| crystal | symmetry | method | result |
|---|---|---|---|
| scandium gallium aluminum phosphide (Sc$_{2}$GaAl$_{3}$P$_{6}$) | P31m | HSE06 hybrid DFT | G$_{VRH}$ 27.13 GPa; Young's modulus (Voigt–Reuss–Hill average) 73.11 GPa; elastic stiffness constant C$_{11}$ 119.3 GPa; elastic stiffness constant C$_{12}$ 61.58 GPa; elastic stiffness constant C$_{13}$ 59.49 GPa; elastic stiffness constant C$_{33}$ 118.5 GPa |
| FeCaSrBaO$_{5}$ | Imm2 | PET-OMat-S (machine-learned potential) | G$_{VRH}$ 43.57 GPa; Young's modulus (Voigt–Reuss–Hill average) 113.5 GPa; highest Γ-point phonon frequency of the simulation cell 558.1 cm^-1; alloy formation enthalpy from the Immm parent compounds BaSr$_{2}$FeO$_{5}$ and BaCa$_{2}$FeO$_{5}$ 7.989 meV atom⁻¹; Hill-averaged Poisson ratio 0.303; longitudinal sound speed in the polycrystalline material 5.533 km/s |
| Sn$_{3}$GeSi$_{10}$ | R3m | MACE-MPA-0 (machine-learned potential) | G$_{VRH}$ 32.86 GPa; Young's modulus (Voigt–Reuss–Hill average) 85.92 GPa; elastic stiffness constant C$_{11}$ 117.2 GPa; elastic stiffness constant C$_{12}$ 47.75 GPa; elastic stiffness constant C$_{13}$ 49.20 GPa; elastic stiffness constant C$_{33}$ 145.5 GPa |
| mercury zinc sulfide (HgZnS$_{2}$) | P3m1 | Stillinger-Weber (force field) | G$_{VRH}$ 28.11 GPa; Young's modulus (Voigt–Reuss–Hill average) 76.12 GPa; elastic stiffness constant C$_{11}$ 130.3 GPa; elastic stiffness constant C$_{12}$ 67.39 GPa; elastic stiffness constant C$_{13}$ 63.97 GPa; elastic stiffness constant C$_{33}$ 130.2 GPa |
| yttrium gallium nitride (Y$_{4}$GaN$_{5}$) | C2/m | PET-OMat-S (machine-learned potential) | G$_{VRH}$ 77.24 GPa; Young's modulus (Voigt–Reuss–Hill average) 198.3 GPa; Hill-averaged Poisson ratio 0.284; longitudinal sound speed in the polycrystalline material 6.577 km/s; polycrystalline shear wave velocity 3.613 km/s; θ$_{D}$ from the mean sound velocity 498.7 K |
| InAl2GaAsSb3 | Pm | PET-MAD-S 1.6 (machine-learned potential) | G$_{VRH}$ 27.00 GPa; Young's modulus (Voigt–Reuss–Hill average) 69.06 GPa; highest Γ-point phonon frequency of the simulation cell 326.9 cm^-1; alloy formation enthalpy from the Pm parent compounds InAl$_{3}$AsSb$_{3}$ and InGa$_{3}$AsSb$_{3}$ -9.512 meV atom⁻¹; Hill-averaged Poisson ratio 0.279; hardness (Vickers, empirical estimate) 4.078 GPa |
| strontium silver phosphide (Sr$_{2}$AgP) | R$\bar{3}$m | DFT (PBEsol) | G$_{VRH}$ 16.31 GPa; Young's modulus (Voigt–Reuss–Hill average) 41.21 GPa; elastic stiffness constant C$_{11}$ 58.70 GPa; elastic stiffness constant C$_{12}$ 18.06 GPa; elastic stiffness constant C$_{13}$ 20.93 GPa |
| In3Ga2P2As3 | R3m | DFT (PBEsol) | G$_{VRH}$ 32.43 GPa; Young's modulus (Voigt–Reuss–Hill average) 83.13 GPa; elastic stiffness constant C$_{11}$ 110.2 GPa; elastic stiffness constant C$_{12}$ 41.80 GPa; elastic stiffness constant C$_{13}$ 35.48 GPa; elastic stiffness constant C$_{33}$ 126.2 GPa |
| In2AlGaB2Sb6 | P1 | PET-OMat-S (machine-learned potential) | G$_{VRH}$ 28.74 GPa; Young's modulus (Voigt–Reuss–Hill average) 72.87 GPa; Hill-averaged Poisson ratio 0.268; hardness (Vickers, empirical estimate) 4.339 GPa; longitudinal sound speed in the polycrystalline material 4.091 km/s; polycrystalline shear wave velocity 2.303 km/s |
| half-Heusler GaPtTa | - | DFT (PBEsol) | G$_{VRH}$ 75.57 GPa; Young's modulus (Voigt–Reuss–Hill average) 200.6 GPa; elastic stiffness constant C$_{11}$ 261.0 GPa; elastic stiffness constant C$_{12}$ 159.7 GPa; elastic stiffness constant C$_{44}$ 98.84 GPa |
| strontium calcium germanide (SrCa$_{3}$Ge$_{4}$) | Cm | MACE-MPA-0 (machine-learned potential) | G$_{VRH}$ 30.38 GPa; Young's modulus (Voigt–Reuss–Hill average) 73.92 GPa; highest Γ-point phonon frequency of the simulation cell 202.5 cm^-1; alloy formation enthalpy from the Cmcm parent compounds SrGe and CaGe 11.02 meV atom⁻¹; Hill-averaged Poisson ratio 0.217; longitudinal sound speed in the polycrystalline material 4.599 km/s |
| CuMg$_{3}$S$_{3}$Se | Cm | PET-MAD-S 1.6 (machine-learned potential) | G$_{VRH}$ 15.80 GPa; Young's modulus (Voigt–Reuss–Hill average) 43.41 GPa; Hill-averaged Poisson ratio 0.374; longitudinal sound speed in the polycrystalline material 5.198 km/s; polycrystalline shear wave velocity 2.335 km/s; θ$_{D}$ from the mean sound velocity 278.5 K |
| TiSi$_{4}$C$_{5}$ | I$\bar{4}$ | DFT (PBEsol) | G$_{VRH}$ 116.7 GPa; Young's modulus (Voigt–Reuss–Hill average) 295.0 GPa; elastic stiffness constant C$_{11}$ 336.4 GPa; elastic stiffness constant C$_{12}$ 130.9 GPa; elastic stiffness constant C$_{13}$ 154.1 GPa |
| Zr4ZnSiC2 | P-6m2 | SevenNet-0 (machine-learned potential) | G$_{VRH}$ 48.14 GPa; Young's modulus (Voigt–Reuss–Hill average) 128.4 GPa; elastic stiffness constant C$_{11}$ 196.4 GPa; elastic stiffness constant C$_{12}$ 97.50 GPa; elastic stiffness constant C$_{13}$ 102.8 GPa; elastic stiffness constant C$_{33}$ 165.1 GPa |
| magnesium silver aluminum selenide (Mg$_{2}$AgAlSe$_{4}$) | I$\bar{4}$2m | DFT (PBEsol) | G$_{VRH}$ 16.18 GPa; Young's modulus (Voigt–Reuss–Hill average) 44.10 GPa; elastic stiffness constant C$_{11}$ 67.88 GPa; elastic stiffness constant C$_{12}$ 47.99 GPa; elastic stiffness constant C$_{13}$ 46.72 GPa |
| hafnium yttrium boride (HfYB$_{4}$) | Pmmm | SevenNet-l3i5 (machine-learned potential) | G$_{VRH}$ 147.8 GPa; Young's modulus (Voigt–Reuss–Hill average) 359.0 GPa; Hill-averaged Poisson ratio 0.214; longitudinal sound speed in the polycrystalline material 7.186 km/s; polycrystalline shear wave velocity 4.332 km/s; θ$_{D}$ from the mean sound velocity 642.9 K |
| GaAl$_{4}$P$_{4}$Bi | R3m | PET-OMat-S (machine-learned potential) | G$_{VRH}$ 35.28 GPa; Young's modulus (Voigt–Reuss–Hill average) 90.02 GPa; elastic stiffness constant C$_{11}$ 115.8 GPa; elastic stiffness constant C$_{12}$ 43.45 GPa; elastic stiffness constant C$_{13}$ 37.39 GPa; elastic stiffness constant C$_{33}$ 135.1 GPa |
| cadmium indium lead arsenide (CdIn$_{2}$PbAs$_{4}$) | I$\bar{4}$2m | PET-OMAD-S (machine-learned potential) | G$_{VRH}$ 23.20 GPa; Young's modulus (Voigt–Reuss–Hill average) 60.22 GPa; elastic stiffness constant C$_{11}$ 69.38 GPa; elastic stiffness constant C$_{12}$ 39.64 GPa; elastic stiffness constant C$_{13}$ 39.73 GPa; elastic stiffness constant C$_{33}$ 69.87 GPa |
| MgRh5 | R32 | PET-OMat-S (machine-learned potential) | G$_{VRH}$ 80.59 GPa; Young's modulus (Voigt–Reuss–Hill average) 211.5 GPa; elastic stiffness constant C$_{11}$ 314.9 GPa; elastic stiffness constant C$_{12}$ 111.3 GPa; elastic stiffness constant C$_{13}$ 127.0 GPa; elastic stiffness constant C$_{33}$ 329.4 GPa |
| barium lead telluride (BaPbTe$_{2}$) | R3m | PET-MAD-S 1.6 (machine-learned potential) | G$_{VRH}$ 17.91 GPa; Young's modulus (Voigt–Reuss–Hill average) 45.61 GPa; elastic stiffness constant C$_{11}$ 50.54 GPa; elastic stiffness constant C$_{12}$ 21.15 GPa; elastic stiffness constant C$_{13}$ 24.48 GPa; elastic stiffness constant C$_{33}$ 63.13 GPa |
| platinum nickel oxide (PtNi$_{3}$O$_{6}$) | R3 | MACE-MPA-0 (machine-learned potential) | G$_{VRH}$ 62.28 GPa; Young's modulus (Voigt–Reuss–Hill average) 163.6 GPa; elastic stiffness constant C$_{11}$ 232.1 GPa; elastic stiffness constant C$_{12}$ 107.2 GPa; elastic stiffness constant C$_{13}$ 106.0 GPa; elastic stiffness constant C$_{33}$ 214.5 GPa |
| MoSi$_{2}$C$_{3}$ | Imm2 | SevenNet-0 (machine-learned potential) | G$_{VRH}$ 52.15 GPa; Young's modulus (Voigt–Reuss–Hill average) 143.7 GPa; Hill-averaged Poisson ratio 0.378; longitudinal sound speed in the polycrystalline material 7.504 km/s; polycrystalline shear wave velocity 3.328 km/s; θ$_{D}$ from the mean sound velocity 501.9 K |
| Zn$_{4}$Cd$_{4}$S$_{7}$Se | P3m1 | PET-OMat-S+D3(BJ) (machine-learned potential) | G$_{VRH}$ 20.47 GPa; Young's modulus (Voigt–Reuss–Hill average) 55.45 GPa; elastic stiffness constant C$_{11}$ 90.26 GPa; elastic stiffness constant C$_{12}$ 48.94 GPa; elastic stiffness constant C$_{13}$ 43.94 GPa; elastic stiffness constant C$_{33}$ 119.0 GPa |
| rubidium lead zinc fluoride (Rb$_{2}$PbZnF$_{6}$) | Fm$\bar{3}$m | PET-MAD-S 1.6 (machine-learned potential) | G$_{VRH}$ 20.43 GPa; Young's modulus (Voigt–Reuss–Hill average) 54.94 GPa; elastic stiffness constant C$_{11}$ 110.6 GPa; elastic stiffness constant C$_{12}$ 32.89 GPa; elastic stiffness constant C$_{44}$ 12.89 GPa; Hill-averaged Poisson ratio 0.344 |
| Ga$_{5}$N$_{4}$P | Imm2 | GFN1-xTB (tight binding) | G$_{VRH}$ 47.08 GPa; Young's modulus (Voigt–Reuss–Hill average) 119.2 GPa; Hill-averaged Poisson ratio 0.266; hardness (Vickers, empirical estimate) 7.109 GPa; longitudinal sound speed in the polycrystalline material 5.480 km/s; polycrystalline shear wave velocity 3.096 km/s |
| magnesium lanthanum gold germanide (MgLaAuGe$_{2}$) | I$\bar{4}$m2 | PET-MAD-S 1.6 (machine-learned potential) | G$_{VRH}$ 38.44 GPa; Young's modulus (Voigt–Reuss–Hill average) 98.68 GPa; elastic stiffness constant C$_{11}$ 135.5 GPa; elastic stiffness constant C$_{12}$ 44.56 GPa; elastic stiffness constant C$_{13}$ 51.34 GPa; elastic stiffness constant C$_{33}$ 118.8 GPa |
| Sr3S2Te | P-3m1 | PET-OMAD-S (machine-learned potential) | G$_{VRH}$ 28.46 GPa; Young's modulus (Voigt–Reuss–Hill average) 70.49 GPa; elastic stiffness constant C$_{11}$ 79.39 GPa; elastic stiffness constant C$_{12}$ 23.03 GPa; elastic stiffness constant C$_{13}$ 31.39 GPa; elastic stiffness constant C$_{33}$ 73.92 GPa |
| GaInB$_{2}$P$_{4}$ | Amm2 | PET-MAD-S 1.6 (machine-learned potential) | G$_{VRH}$ 67.74 GPa; Young's modulus (Voigt–Reuss–Hill average) 167.9 GPa; Hill-averaged Poisson ratio 0.239; hardness (Vickers, empirical estimate) 10.23 GPa; longitudinal sound speed in the polycrystalline material 6.952 km/s; polycrystalline shear wave velocity 4.070 km/s |
| Ba-Au-Zn-Ga compound BaAuZn$_{2}$Ga | Imm2 | MACE-MPA-0 (machine-learned potential) | G$_{VRH}$ 10.80 GPa; Young's modulus (Voigt–Reuss–Hill average) 29.81 GPa; Hill-averaged Poisson ratio 0.380; longitudinal sound speed in the polycrystalline material 2.700 km/s; polycrystalline shear wave velocity 1.190 km/s; θ$_{D}$ from the mean sound velocity 140.1 K |
| Cu7Ga | Fm-3m | PET-OMat-S (machine-learned potential) | G$_{VRH}$ 45.06 GPa; Young's modulus (Voigt–Reuss–Hill average) 121.5 GPa; elastic stiffness constant C$_{11}$ 164.8 GPa; elastic stiffness constant C$_{12}$ 118.0 GPa; elastic stiffness constant C$_{44}$ 69.72 GPa; Hill-averaged Poisson ratio 0.348 |
| Sr$_{6}$GeO$_{8}$ | Fm$\bar{3}$m | rigid-ion Morse (force field) | G$_{VRH}$ 45.54 GPa; Young's modulus (Voigt–Reuss–Hill average) 114.2 GPa; elastic stiffness constant C$_{11}$ 152.8 GPa; elastic stiffness constant C$_{12}$ 39.68 GPa; elastic stiffness constant C$_{44}$ 39.40 GPa; highest Γ-point phonon frequency of the simulation cell 634.9 cm^-1 |
| Sn$_{2}$Si$_{3}$Ge$_{5}$ | R3m | PET-OMAD-S (machine-learned potential) | G$_{VRH}$ 30.89 GPa; Young's modulus (Voigt–Reuss–Hill average) 79.44 GPa; elastic stiffness constant C$_{11}$ 107.1 GPa; elastic stiffness constant C$_{12}$ 40.48 GPa; elastic stiffness constant C$_{13}$ 35.31 GPa; elastic stiffness constant C$_{33}$ 120.3 GPa |